Computed values

m-ZrO2, Cl_O-Nb_Zr pair, spin-1 defect with charge 0, at the oxygen site surrounded by 3 zirconium atoms at an average of 2.09 Å, symmetry close to C1 / HSE06 / N↑ − N↓ summed over all Cl atoms 0.05 electrons / N↑ − N↓ summed over all Nb atoms 1.44 electrons / N↑ − N↓ summed over all O atoms 0.39 electrons / N↑ − N↓ summed over all Zr atoms 0.12 electrons